{"compound": "Er2I2O5Ra3", "space_group": "I4/mmm, No. 139", "method": "r2SCAN", "E_form [eV per atom]": -3.06}